Computed values

Calculations on tricarbonyl(trimethylenemethane)ruthenium adsorbed on a full inhibitor layer of butanethiol (bound by BuSH + OH* → C4H9S* + H2O; 5.2 per nm²), less one molecule per cell, on a-InGaZnO4 (6.9 OH/nm²) (1.16 nm² cell) with r2SCAN+rVV10 (remark: not checked against measurements; one patch of a glass that a learned potential made; the slab has a lower form) yield a molecular adsorption energy (negative if bound) of -0.49 eV.
Calculations on one CO2 molecule in densified non-crystalline SiO2 with transition-state theory on r2SCAN+rVV10 (remark: not checked against measurements; the glass is a bond-switching model; uncertain by an order of magnitude or more; a real film may be far more permeable; in some cells a lower path may be missing) yield a log₁₀[P/(mol m⁻¹ s⁻¹ Pa⁻¹)] for the dilute gas at 25 °C, 5-cell median of -51.3, a log₁₀[P/(mol m⁻¹ s⁻¹ Pa⁻¹)] for the dilute gas at 200 °C, 5-cell median of -38.4, a log₁₀[P/(mol m⁻¹ s⁻¹ Pa⁻¹)] for the dilute gas at 400 °C, 5-cell median of -31.7 and a log₁₀[P/(mol m⁻¹ s⁻¹ Pa⁻¹)] for the dilute gas at 900 °C, 5-cell median of -24.9.